DFT results

Task: estimate the the relaxation of a second structure type (r²SCAN) result for zinc blende InAs in #216 (type: rock salt).
Answer: ΔV/V for the transformation to the NaCl-type structure -19.4 % and ΔEg (DFT, original phase → rock salt) -0.08 eV